Within LDA, the neutral point defect V_Bi in cubic BiLi3 (32-atom host supercell) (remark: doubtful: the moment doesn't fit the electron count, so bands are partly filled on this k-mesh) is found to have a net spin moment of the cell of 0.526 μB and a largest spin moment on one atom of 0.015 μB.
The neutral point defect V_C (next to 4 Mo and 2 W) in ordered W0.5Mo0.5C (Pmm2) (32-atom supercell, referenced to the pure elements) was studied in PET-MAD-S 1.6 (machine-learned potential), where its formation energy equals 1.95 eV.
Within r²SCAN, I6PbSrTl2 (C2/m) is found to have an electron effective mass of 0.39 electron masses.
Within PBE+D3(BJ), B1 CaO (001) (t_film = 11.9 Å) is found to have a surface energy of 1.11 J/m². Experiment gives CaO (Fm-3m) a mean surface energy of 1.31 J/m² (heat of solution).
Within PW91, GePdPtSi (100) (Pmn21) (t_film = 8.9 Å) is found to have a density of states within about 0.2 eV of the Fermi level of 0.423 states/eV per atom.
Within r²SCAN, the (110) surface of AgCd (Pm-3m) (7.0 Å film) is found to have a surface energy of 0.78 J/m².
Within GGA-PBE, a (001)-cut slab of SSc (around 8 angstroms thick, outermost scandium swapped out for tin) is found to have a density of states within about 0.2 eV of the Fermi level of 0.489 states/eV per atom.
The neutral point defect V_O (site 2 of 2) in ordered Hf0.5Zr0.5GeO4 (C2) (24-atom supercell, referenced to the pure elements) was studied in SevenNet-0 (machine-learned potential), where its formation energy equals 3.96 eV.
Within GGA-PBE, CHf (I4/mmm) (at a (001) biaxial strain of +1%) is found to have a density of states within about 0.4 eV of the Fermi level of 0.132 states/eV per atom.
An atomically thin sheet of 2H-S2Sn (P-3m1) (3-layer stack) was studied in LDA, where its electron affinity equals 5.38 eV. Measurements on S2Sn (P-3m1) find an electron affinity of 4.2 eV.
Within GGA-PBE, the point defect Sb_As (9-fold site) in As2Cu2MnNi (P21/m) (x_Sb = 25%) is found to have a lattice constant a of 6.542 Å, a lattice constant b of 3.651 Å, a lattice constant c of 7.520 Å, a mean distance from the doped site to its 9 nearest neighbours of 2.723 Å and a change in volume per atom of 2.719 %.
Within RPBE, BaO6PbTi2 (I4mm) (remark: doubtful: it includes the strain energy of another functional's geometry) is found to have an energy of mixing from PbTiO3 and BaTiO3 in the P4mm structure of 2.766 meV/atom.
Within GGA-PBE, the point defect Mo_Ta in bcc Ta (sublattice concentration 1/32) is found to have a lattice constant a of 3.315 Å, a mean distance from the doped site to its 8 nearest neighbours of 2.819 Å and a change in volume per atom of -0.465 %.
RuSeTe (100) (Pmn21) (t_film = 9.9 Å) was studied in rSCAN (remark: doubtful: it includes the strain energy of another functional's geometry), where its surface energy equals 1.17 J/m².
Within SevenNet-0+D3(BJ) (machine-learned potential), ordered Na0.5Li0.5Ta0.5Nb0.5O3 (Cm) is found to have a volume of 15.5 Å³ per atom.
The point defect H_O (site 3 of 3) in Mn2Na14O9 (P-3) (sublattice concentration 1/9) was studied in r²SCAN (remark: doubtful: it includes the strain energy of another functional's geometry), where its substitution energy equals 4.95 eV.